Computed values

- O vacancy near the interface of amorphous HfO2 on monolayer WSe2, depth 2.0 Å in a-HfO2 from interface 2, 3-fold Hf-coordinated site, E_F = E_V(1L-WSe2), O2 molecule as reference: HISS (remark: one site in one model; a lower structure may be missing; not checked against measurements) formation energy, charge state +2 2.65 eV
- single Sn adatom on α-cristobalite SiO2(101) with 4.9 single silanols per nm², unreacted on the surface: r2SCAN+rVV10 (remark: this method missed its lab check) energy required to remove the adatom from the surface to vacuum as a free atom 0.77 eV
- MoO(C2H4)Cl2 adsorbate on Mo(110): RPBE//rev-vdW-DF2 (remark: the same calculation in rev-vdW-DF2 missed its lab check) ΔE_form, energy zero set by solid Mo and CH4, HCl, H2O and H2 gases -0.92 eV
- InGaZnO4 in P2/m, Zn on In's site, with its cations ordered, in its lowest form at each charge: HSE06 (remark: the supercell may bias an open shell's anisotropy; it may have changed its form; not checked against measurements) Fermi level above E_V at which the stable charge state changes between +1 and 0, with +2% biaxial strain in the (001) plane 0.170 eV